Calculated properties

Q: What does HSE06+D3(BJ) give for hexagonal Sb₂Si₃S₉ (No. 176)?
A: The calculated band gap is 2.86 eV.

Task: estimate the PBE0-1/3 result for tetragonal Zn₃SnSe₄ (No. 121).
Answer: calculated band gap 2.31 eV

Task: estimate the rMS-RPBEl result for tetragonal Li₄Zn₃ (No. 139).
Answer: calculated band gap 0.00 eV

Q: What does SG4 give for tetragonal Sc₅PSe₄ (No. 87) (P = 2 GPa)?
A: The calculated band gap is 0.00 eV.

Q: What does SCC-DFTB+LJ (tight binding) give for monoclinic C₁₄H₁₀N₂ (No. 14) (P = 2 GPa)?
A: The calculated band gap is 2.93 eV.

Task: estimate the evGW0@r2SCAN result for tetragonal AgCdHgBSe₄ (No. 82) (uniaxial strain ∥ [100]: +3%, transverse dimensions constant).
Answer: calculated band gap 0.58 eV

Task: estimate the hybrid DFT (HSE06) result for orthorhombic TiHf₂NbO₈ (No. 21).
Answer: calculated band gap 1.56 eV

Task: estimate the r2SCAN+D3(BJ) result for monoclinic Zr₄Se₅S₃ (No. 6).
Answer: calculated band gap 0.69 eV

Task: estimate the rVV10 result for C17H10N5O8Se4 (P-1) (on the lattice of C17H10N5O8S4).
Answer: calculated band gap 0.84 eV

Task: estimate the DFT (r2SCAN) result for trigonal InGaP₂ (No. 156).
Answer: calculated band gap 1.03 eV
In experiments on Ga0.5In0.5P (alloy, F-43m), the band gap is 1.9 eV (298 K, direct, disordered, lattice-matched to GaAs, spectroscopic ellipsometry).

Task: estimate the hybrid DFT (HSE06) result for tetragonal Ti₄CoCu₃ (No. 107) (biaxially strained by -0.8% in the (001) plane).
Answer: calculated band gap 0.00 eV

Task: estimate the hybrid DFT (HSE06) result for tetragonal Li₂TlGaSe₄ (No. 121) (shear strain of +3% between the [001] and [110] directions).
Answer: calculated band gap 1.57 eV